According to r²SCAN molecular dynamics, the recoil ejection of OH from the surface of (1̄11)-oriented hydroxylated monoclinic HfO₂ with 2.3 terminal OH per nm² and 2.3 bridging OH per nm² (single trajectory, recoil energy 8.009 eV, whole OH group kicked along the outward surface normal, 2 O–Hf bonds to the surface, group's O atom 1.22 Å below the topmost atom, 1.31 nm² cell, 0 K) has a magnetic moment enclosed by the atom-centred spheres of the OH at a simulation time of 64.92 fs of 0.48 μ_B.